DFT results

[r²SCAN+rVV10] FePb2C6As6 (space group P-31m): DOS near E_F (about ±0.4 eV) = 0.454 states/eV per atom
[HSE] Cd2InSn (space group P21/m): ΔH_f = 0.07 eV atom⁻¹
[PBEsol+SOC] BaMn2Sn2 (space group I4/mmm, tetragonal): DOS near E_F (about ±0.2 eV) = 0.407 states/eV per atom, largest local spin magnetic moment μ_spin = 3.502 μB, largest orbital moment magnitude on any atom = 0.029 μB
[DFT-LDA] Ti2CoSb (space group P21/m): computed electronic band gap = 0.00 eV